{"compound": "Sc₃Se₂S₂", "space_group": "C2/m", "method": "BEEF-vdW", "remark": "doubtful: it includes the strain energy of another functional's geometry", "formation energy [eV/atom]": -1.83}
{"compound": "InTi₂C", "space_group": "R3̄m", "method": "r2SCAN meta-GGA", "formation energy [eV/atom]": -0.80}
{"compound": "PtPd₂Au", "space_group": "P4/mmm", "method": "rMS-RPBEl", "formation energy [eV/atom]": -0.05}
{"compound": "MoVGaC", "space_group": "P-3m1", "method": "DFT (PBEsol)", "formation energy [eV/atom]": -0.39}
{"compound": "SiNiGe", "space_group": "Pnma", "method": "PET-OMat-S (machine-learned potential)", "formation energy [eV/atom]": -0.13}
{"compound": "Pb₂Se₃", "space_group": "C2/c", "method": "PET-OMAD-S (machine-learned potential)", "remark": "doubtful: it relaxed to a cell whose proportions differ from the given one's by over 8%", "formation energy [eV/atom]": -0.34}
{"compound": "MoCu3Co2", "space_group": "P-6m2", "method": "PET-OMat-S (machine-learned potential)", "formation energy [eV/atom]": 0.26}
{"compound": "In₄SeS", "space_group": "P3̄m1", "method": "DFT-LDA", "remark": "doubtful: it includes the strain energy of another functional's geometry", "formation energy [eV/atom]": -0.37}
{"compound": "Ti₄AuAsC₂", "space_group": "P6̄m2", "method": "revTPSS", "remark": "doubtful: it includes the strain energy of another functional's geometry", "formation energy [eV/atom]": -0.87}
{"compound": "CaCuAs", "space_group": "P6̄2m", "method": "DFT (PBEsol)", "formation energy [eV/atom]": -0.75}
{"compound": "SrNi₃O₄", "space_group": "Pm3̄n", "method": "DFT (PBEsol)", "formation energy [eV/atom]": -1.33}
{"compound": "TaRhCoCd", "space_group": "I-4m2", "method": "SevenNet-0 (machine-learned potential)", "remark": "doubtful: it relaxed to a cell whose proportions differ from the given one's by over 8%", "formation energy [eV/atom]": -0.17}